With transition-state theory on optB88-vdW//r2SCAN+rVV10, we obtain for the reaction [C7H5O]* + HfCp(NMe2)3 → NMe2* + [C7H5O]Hf(C5H5)(NMe2)2* (HfCp(NMe2)3 = (cyclopentadienyl)tris(dimethylamido)hafnium) at a full inhibitor layer of benzaldehyde (bound by benzaldehyde → C7H5O* + ½ H2; 2.5 per nm²) on clean Ru(0001) surface (supercell area 1.57 nm², p_gas = 10 Pa) (remark: not checked against measurements; a higher saddle may lie on the way; a surface atom is drawn up, over an unknown barrier; from a constrained structure, not a true saddle; the product can fall back, so it assumes a further step that takes 1 s; with estimated vibrations) a log10 of the site-normalised net rate (s⁻¹) at 150 °C, parallel reactions not considered of -25.5, a log10 of the site-normalised net rate (s⁻¹) at 250 °C, parallel reactions not considered of -24.5 and a log10 of the site-normalised net rate (s⁻¹) at 350 °C, parallel reactions not considered of -23.8.
With transition-state theory on optB88-vdW//r2SCAN+rVV10, we obtain for the reaction SiH2I2 → SiH2I* + I* at a full inhibitor layer of aniline (bound by aniline → C6H6N* + ½ H2; 5.4 per nm²) on clean Cu(111) surface (supercell area 1.48 nm², p_gas = 10 Pa) (remark: not checked against measurements; from a constrained structure, not a true saddle; the final products' energy is unknown; with estimated vibrations) a log10 of the site-normalised net rate (s⁻¹) at 250 °C, parallel reactions not considered of -29.0, a log10 of the site-normalised net rate (s⁻¹) at 400 °C, parallel reactions not considered of -22.3 and a log10 of the site-normalised net rate (s⁻¹) at 550 °C, parallel reactions not considered of -18.0.
Calculations on the reaction Mo(CO)6 → Mo(CO)5* + CO at a full inhibitor layer of (dimethylamino)trimethylsilane (bound by SiMe3(NMe2) + H* → SiC3H9* + C2H7N; 2.8 per nm²) on amorphous SiO2 surface with an OH density of 4.1 nm⁻² (supercell area 1.45 nm², p_gas = 10 Pa) with transition-state theory on HSE06-D3(BJ)//r2SCAN+rVV10 (remark: not checked against measurements; one patch of a glass that a learned potential made; the slab has a lower form; with estimated vibrations) yield a log10 of the site-normalised net rate (s⁻¹) at 150 °C, parallel reactions not considered of -20.2, a log10 of the site-normalised net rate (s⁻¹) at 250 °C, parallel reactions not considered of -16.4 and a log10 of the site-normalised net rate (s⁻¹) at 350 °C, parallel reactions not considered of -13.9.
Calculations on the reaction Ru(EtCp)2 → C14H17Ru* + H* (by C-H scission, and then H2O leaves to the gas; Ru(EtCp)2 = bis(ethylcyclopentadienyl)ruthenium) at a full inhibitor layer of bis(dimethylamino)dimethylsilane (bound by SiMe2(NMe2)2 + H* → SiC4H12N* + C2H7N; 1.4 per nm²) on Cu2O(100) with 5.6 bridging OH per nm² (a model of copper's native oxide) (1.43 nm² cell, gas at 10 Pa) with transition-state theory on HSE06-D3(BJ)//r2SCAN+rVV10 (remark: not checked against measurements; with estimated vibrations) yield a log10 of the site-normalised net rate (s⁻¹) at 150 °C, parallel reactions not considered of -11.7, a log10 of the site-normalised net rate (s⁻¹) at 250 °C, parallel reactions not considered of -9.0 and a log10 of the site-normalised net rate (s⁻¹) at 350 °C, parallel reactions not considered of -7.3.
With transition-state theory on r2SCAN+rVV10, we obtain for the reaction MoO2(acac)2 → MoO(acac)2* + O* (MoO2(acac)2 = bis(acetylacetonato)dioxomolybdenum) on clean W(110) surface (supercell area 1.48 nm², p_gas = 10 Pa) (remark: this method missed its lab check on sticking probabilities; a higher saddle may lie on the way; a structure isn't fully relaxed; other bonds change too; the adsorbed molecule has a nearly broken bond; the saddle may be that of another motion; with estimated vibrations) a log10 of the site-normalised net rate (s⁻¹) at 150 °C, parallel reactions not considered of 4.2, a log10 of the site-normalised net rate (s⁻¹) at 250 °C, parallel reactions not considered of 4.1, a log10 of the site-normalised net rate (s⁻¹) at 350 °C, parallel reactions not considered of 4.1 and a log10 of the site-normalised net rate (s⁻¹) at 450 °C, parallel reactions not considered of 4.0.
With transition-state theory on optB88-vdW//r2SCAN+rVV10, we obtain for the reaction RuCpEt(CO)2 → Ru(C5H5)Et(CO)* + CO (RuCpEt(CO)2 = dicarbonyl(cyclopentadienyl)(ethyl)ruthenium) at a full inhibitor layer of acetylacetone (enol) (bound by Hacac + NH2* → C5H7O2* + NH3; 3.4 per nm²) on non-crystalline Si3N4 with 4.3 surface NH2 and 4.3 surface NH per square nanometer (supercell area 1.16 nm², p_gas = 10 Pa) (remark: not checked against measurements; a structure isn't fully relaxed; from a constrained structure, not a true saddle; its edge-sharing tetrahedra may be unusually reactive; one patch of a glass that a learned potential made; the final products' energy is unknown; the slab has a lower form; with estimated vibrations) a log10 of the site-normalised net rate (s⁻¹) at 150 °C, parallel reactions not considered of -81.1, a log10 of the site-normalised net rate (s⁻¹) at 250 °C, parallel reactions not considered of -65.7 and a log10 of the site-normalised net rate (s⁻¹) at 350 °C, parallel reactions not considered of -55.2.
With transition-state theory on r2SCAN+rVV10, we obtain for the reaction O-H* + HfCp2Me2 → O-Hf(C5H5)Me2* + CpH (HfCp2Me2 = bis(cyclopentadienyl)dimethylhafnium) on amorphous WO3, OH coverage 4.1 nm⁻² (native WOx model) (supercell area 1.46 nm², p_gas = 10 Pa) (remark: this method missed its lab check on sticking probabilities; a higher saddle may lie on the way; an unconfirmed saddle; one patch of a glass that a learned potential made; with estimated vibrations) a log10 of the site-normalised net rate (s⁻¹) at 150 °C, parallel reactions not considered of -5.5, a log10 of the site-normalised net rate (s⁻¹) at 250 °C, parallel reactions not considered of -4.8, a log10 of the site-normalised net rate (s⁻¹) at 350 °C, parallel reactions not considered of -4.4 and a log10 of the site-normalised net rate (s⁻¹) at 450 °C, parallel reactions not considered of -4.0.
With transition-state theory on rev-vdW-DF2//r2SCAN+rVV10, we obtain for the reaction O-H* + EtI → O-C2H5* + HI (EtI = iodoethane) on amorphous Al2O3 surface with an OH density of 7.2 nm⁻² (supercell area 1.11 nm², p_gas = 10 Pa) (remark: this method missed its lab check on sticking probabilities; one patch of a glass that a learned potential made; other bonds change too; the slab has a lower form) a log10 of the site-normalised net rate (s⁻¹) at 150 °C, parallel reactions not considered of -3.0, a log10 of the site-normalised net rate (s⁻¹) at 250 °C, parallel reactions not considered of -2.5, a log10 of the site-normalised net rate (s⁻¹) at 350 °C, parallel reactions not considered of -2.1 and a log10 of the site-normalised net rate (s⁻¹) at 450 °C, parallel reactions not considered of -1.9.